We ran DD-PBE0 on HSE06 geometries on Cl_O–F_i in baddeleyite (zirconium oxide) (charge +1, spin 1/2, on the O site with 3 Zr at a mean 2.09 Å, about C1 symmetry, nucleus: Zr with 7 O at 2.04 to 2.36 Å and 1 Cl at 2.92 Å, 2.18 Å from the atom with the most spin) (remark: this charge is never the stable one; the isotropic part is numerically unsure by about 3 MHz; the isotropic part lacks core polarization) and found that its ⁹¹Zr isotropic hyperfine coupling constant is 7.33 MHz.
When the point defect La_Hf in ordered Hf0.5Zr0.5O2 [Pc] (polar orthorhombic phase, Hf and Zr in alternate (001) planes, charge +2, spin 3/2, about C1 symmetry, nucleus: Zr with 7 O at 2.03 to 2.28 Å, 8.26 Å from the atom with the most spin) is calculated with DD-PBE0 on HSE06 geometries (remark: a lower, rearranged state exists; the defect's images may have set the spin's place; the isotropic part is numerically unsure by about 3 MHz; the isotropic part lacks core polarization), the ⁹¹Zr isotropic hyperfine coupling constant is -4.69 MHz.